DFT results

Calculations on TiWO4 [P-421m] (2 + 2 superlattice) with r2SCAN meta-GGA (remark: doubtful: it includes the strain energy of another functional's geometry) yield a heat of formation of -2.6 eV/atom.

With DFT (PBEsol), we obtain for Ni3Sn2Bi2 [Cm] a heat of formation of -0.1 eV/atom.

With DFT-LDA, we obtain for A15 Nb3Pt [Pm-3n] (remark: doubtful: it includes the strain energy of another functional's geometry) a heat of formation of -0.4 eV/atom.

Calculations on a 2D form of B2S2Te with DFT-LDA yield a DOS near EF (about ±0.2 eV) of 0.321 states/eV per atom.

Calculations on Pb3CdTe4 [C2/m] with DFT-LDA yield a volume of 31 Å³/atom.

Calculations on a sheet of MoSTe (two layers, parallel, S over a hollow) with PBE+D3(BJ) yield an interlayer binding energy of the bilayer of 0.551 J/m2.

With PBE+D3(BJ), we obtain for a 2D form of NbS2 (parallel-stacked bilayer, S on top of Nb) a unit cell dimension a of 3.304 Å, an average distance from each atom to its closest neighbor of 2.468 Å, a thickness between the outermost atoms of 9.074 Å and a vertical separation of the two layer centers of 5.935 Å.

Calculations on a 2D form of VS2 (parallel bilayer, S-on-S stacking) with DFT-LDA (remark: doubtful) yield an interlayer binding energy of the bilayer of 0.233 J/m2.

Calculations on InGaO3 [R3c] with r2SCAN+D3(BJ) (remark: doubtful: it includes the strain energy of another functional's geometry) yield a heat of formation of -2.0 eV/atom.

Calculations on PdNiTe2Se2 [P2/m] (superlattice period 1 + 1) with DFT (PBE) yield a K0 of 48 GPa.

Calculations on In4AlGaAs4Sb2 [P3m1] (superlattice period 2 + 2) with DFT (PBEsol) yield a heat of formation of -0.2 eV/atom.

With PET-OMat-S (machine-learned potential), we obtain for Pb3CdSe2S2 [R3m] (superlattice period 2 + 2) a G_VRH of 18.34 GPa, an isotropic Young's modulus in the Voigt–Reuss–Hill (VRH) scheme of 49.14 GPa, a highest Gamma-point phonon wavenumber of the calculated cell of 218.6 cm^-1, a VRH Poisson's ratio of 0.340, a longitudinal wave speed cL in a polycrystal of 3.195 km s⁻¹ and a polycrystalline transverse sound velocity of 1.575 km s⁻¹.